crystal  symmetry  theory  remark  reciprocal of the direction-averaged inverse hole effective mass [m₀]
tetragonal potassium lithium telluride KLiTe  P4/nmm  DFT-PBEsol  doubtful  0.611